Simulation summary

PET-OMAD-S (machine-learned potential) run on beta-Mg2Si, using the Mg2Ge cell parameters finished: lowest Γ-point phonon frequency excluding acoustic modes (imaginary reported as negative) = 250.8 cm-1
PET-MAD-S 1.6 (machine-learned potential) run on trigonal Al2Ge2La in P-3m1, under biaxial strain of +1.5% in the (0001) plane finished: lowest Γ-point phonon frequency excluding acoustic modes (imaginary reported as negative) = 94.38 cm-1
WC run on CdZn3O4 in Amm2 finished: lowest Γ-point phonon frequency excluding acoustic modes (imaginary reported as negative) = 49.08 cm-1
r2SCAN run on rhombohedral BGaN2 in R3m, at 10 GPa finished: lowest Γ-point phonon frequency excluding acoustic modes (imaginary reported as negative) = 270.7 cm-1